* SnSiO4 [I41/a]: BLYP V/N 10.7 Å3/atom